Computed values

We ran LDA on polar orthorhombic (Pca21) HfO2 with Al on 9.38% of the cation sites and V on 9.38% of the cation sites (stress-free, one quasi-random Hf26Al3V3O64 cell, single domain, axis 1 the long one and 3 along the polarization as counted from fluorite) (remark: not checked against measurements) and found that its d31 is -1.5 pm/V, its d32 is -5.5 pm/V, its d15 is -9.9 pm/V and its d24 is 7.0 pm/V.